Simulation summary

- substitutional Cl impurity at a lattice site 3.6 Å beneath the (100) surface of Cu: RPBE on rescaled rev-vdW-DF2 geometries (remark: the same calculation in rev-vdW-DF2 missed its lab check on pure metals) substitution energy ΔE_sub (Cl source: HCl gas minus 0.5 H₂, Cu sink: solid Cu) 2.70 eV, impurity segregation energy, E(this site) − E(same site type 5.4 Å deep) 0.11 eV
- amorphous In-Ga-Zn oxide (In:Ga:Zn = 1:3:2), O atom (neighbours Ga at 1.83 Å (which has 4 O), Zn at 1.95 Å (4 O), Zn at 1.95 Å (4 O)), defect-free, quenched sample 5: r2SCAN ΔSCF (remark: not checked against measurements; a learned potential made the glass) ΔEB(O 1s) with respect to the pristine-film O average -0.35 eV
- the gas-phase ion-pair formation e⁻ + MgF → Mg⁺ + F⁻ + e⁻: CCSD(T)//ωB97X-D3(BJ) (remark: not checked against measurements) 0 K thermochemical threshold energy 8.79 eV
- monoclinic (P21/c) ZrO2 with Lu on 6.25% of the cation sites and Nb on 6.25% of the cation sites, stress-free, one quasi-random Zr28Lu2Nb2O64 cell: r2SCAN+rVV10 mean BEC of Lu 3.90 e, mean BEC of Zr 5.32 e, mean BEC of Nb 6.30 e, mean BEC of O -2.65 e
- pristine NiAl (110) facet, O atom (bonded to H, and to 2 Al and Ni of the surface) of intact adsorbed OH, coverage 1.08 per nm²: RPBE ΔSCF on r2SCAN+rVV10 geometries (remark: not checked against measurements) ΔEB(O 1s) relative to O bound to 2 H in H₂O(g), with the adsorbate-free work function φ added to the Fermi-referenced EB -3.01 eV
- *CHCHC → *CCHC + *H on Rh(111) predosed with nitrogen to 4.0 atoms nm⁻², 1.01 nm² cell: rev-vdW-DF2 (remark: not checked against measurements) ΔE_rxn (species adsorbed separately) 0.53 eV
- the reaction Si2H6* → SiH3SiH2* + H* on Si-terminated hexagonal MoSi2(10-11): harmonic transition-state theory on RPBE//rev-vdW-DF2 (remark: the saddle is mainly another motion than the bond's breaking; the reactant is unbound in this method, so this means little) decadic logarithm of the forward rate coefficient in s⁻¹ at 200 °C 7.8, decadic logarithm of the forward rate coefficient in s⁻¹ at 300 °C 8.5, decadic logarithm of the forward rate coefficient in s⁻¹ at 400 °C 9.0
- gas-phase dissociation Ru(allyl)Br⁻ → Ru(allyl) + Br⁻: ωB97M-V//ωB97X-D3(BJ) (remark: not checked against measurements) D(0 K) 2.06 eV
- MoP (P-6m2), free-standing 0.8 nm thick (0001) film, 5 atomic layers, both faces Mo-terminated, with 5.5 O atoms/nm² adsorbed in an ordered layer on the top face, 300 K, current along [1-100]: PBEsol on rescaled r2SCAN geometries (remark: not checked against measurements; for the clean film: functionals differ widely on its moments) ballistic conductance relative to the clean film along the same crystal direction 0.637
- fluorinated bixbyite Y₂O₃(111), F areal density 3.1 × 10¹⁴ cm⁻², reaction Y* + 3 F* + 3 Hhfac(g) → Y vacancy + Y(hfac)3(g) + 3 HF(g) at a top Y atom (originally bonded to 3 O and 3 F), 1.94 nm² cell: r2SCAN+rVV10 (remark: this method missed its lab check on which materials etch) overall reaction energy, normalized per atom removed 6.90 eV
- tetragonal (P42/nmc) ZrO₂:Sc with Sc at a cation-site fraction of 12.5% and compensating V_O at an O-site fraction of 3.12%, stress-free, one quasi-random Zr28Sc4O62 cell: DFT (r2SCAN) (remark: not checked against measurements) calculated energy gap (counting any defect levels) 4.45 eV
- rutile (TiO₂), missing O atom adjacent to an Al dopant on a Ti site (VO–AlTi), charge 0, spin 1/2, about C1 symmetry: hybrid DFT (HSE06) summed spin population Σρ(Al) 0.00 electrons, summed spin population Σρ(O) 0.05 electrons, summed spin population Σρ(Ti) 0.94 electrons
- rhombohedral GeTe, Cl dopant on a Te site (ClTe): DD-RSH-CAM d_min(Cl–Ge), q = +1 2.57 Å, displacement of Cl from the lattice site in charge state +1 0.36 Å
- 3R-InSe, interstitial Ru atom (Ruᵢ): r2SCAN+rVV10 with HSE06 band edges (remark: a lower state may be missing) max. stable charge state q 1 e
- reaction Rh(CH3CH(CH2)CH3)Cl2* → RhCl2* + CH3CH(CH2)CH3* on RhAl(110): non-spin-polarized r2SCAN+rVV10//rev-vdW-DF2 in VASP (remark: the same calculation in rev-vdW-DF2 missed its lab check; these minima needn't be the lowest) forward barrier height from the neighbouring reactant-side minimum to the transition state 0.800 eV, Ea,rev from the local minimum directly following the TS 1.040 eV
- amorphous SiO₂ with a surface fluorine density of 4.1 nm⁻², B atom (in BCl2; bonded to 2 Cl, and to O of the surface) of reacted BCl3 (split into BCl2 (on O) and Cl (on Si)), coverage 0.69 per nm²: PBEsol ΔSCF on r2SCAN+rVV10 geometries (remark: its lab check passed, but had no case like this; one small patch, and a learned potential made the glass; the surface is metastable, as it has a lower form; other products may be lower) B 1s binding energy (referenced to the vacuum level of the adsorbate-free surface, calibrated to one measured line) 199.56 eV